MACE-MPA-0 (machine-learned potential) gives neutral Y on the Ta site in C$_{3}$Ta$_{2}$Y$_{2}$ in P$\bar{1}$ (35-atom cell, from the pure elements) an energy of formation of 1.14 eV.
GAM predicts that Al$_{3}$CuTi$_{4}$ in P3m1 has a DOS within ~0.4 eV of E$_{F}$ of 0.912 states/eV per atom.
MACE-MPA-0 (machine-learned potential) gives Ni2CuAl5 in R3m a lowest q = 0 optical phonon frequency ν$_{opt}$ (minus sign if imaginary) of 49.44 cm⁻¹.
N12 predicts that As substituting for S in MgHgS2 in I-42d (1 in 16) (remark: doubtful: it includes the strain energy of another functional's geometry) has a substitutional energy of 2.33 eV.
BEEF-vdW gives the (010) surface plane of AsNiSc$_{2}$ in Amm2 (7.3 Å film) (remark: doubtful: it includes the strain energy of another functional's geometry) a surface energy per unit area of 1.58 J m⁻².
HSE06 hybrid DFT predicts that the (110) surface plane of GaMnRuTa in F$\bar{4}$3m (4.3 Å film) has a theoretical band gap of 0.00 eV.
r2SCAN+SOC predicts that Ag$_{2}$LaZn in R$\bar{3}$m (remark: doubtful: it includes the strain energy of another functional's geometry) has a formation energy of -0.23 eV per atom.
vdW-DF3-opt1 predicts that a neutral vacancy on the Al sublattice (next to 3 Ga, 2 Ge and 5 W) in Al$_{3}$GaGe$_{2}$W$_{3}$ in C2 (27-atom cell) has a DOS within ~0.4 eV of E$_{F}$ of 0.326 states/eV per atom.
r2SCAN meta-GGA predicts that RuSn in Cmmm has a DOS within ~0.4 eV of E$_{F}$ of 0.773 states/eV per atom, a near-E$_{F}$ spin polarization of -48.99 % and a largest atomic spin magnetic moment of 0.812 μB.
DFT (PBEsol) predicts that Ag$_{4}$La$_{2}$Mg$_{4}$Nd in Immm has a magnetic moment of 0.35 μB per atom.
DFT (PBEsol) gives the (010) surface plane of ordered Cs$_{0.4}$Li$_{0.6}$I in C2/m (9.3 Å film) a VBM depth below vacuum of 5.74 eV.
DFT (PBEsol) gives Sn$_{4}$Mo$_{3}$ReW$_{4}$ in No. 38 a formation energy of 0.02 eV per atom.
r2SCAN meta-GGA predicts that K$_{4}$O$_{5}$Rh in I4 has a unit cell dimension a of 8.052 Å and a c of 5.362 Å.
DFT (PBEsol) predicts that a neutral Pd-on-Mn antisite in L12 MnPd3 in Pm-3m (32-atom cell, Mn-rich) has an energy of formation of 1.08 eV.
r2SCAN+SOC gives a Pd substitutional on Ag (site 1 of 4) in Ag$_{4}$AlCu$_{3}$ in R3m (1 in 16) a DOS within ~0.4 eV of E$_{F}$ of 0.267 states/eV per atom.
HISS gives AuCo$_{2}$Hf$_{2}$ in P4/mbm a DOS within ~0.2 eV of E$_{F}$ of 0.559 states/eV per atom.